Calculated properties

Calculations on monoclinic FeCoPd₂Ni₅ [Cm] with GGA-PBEsol yield a net spin moment of 0.94 μB/atom.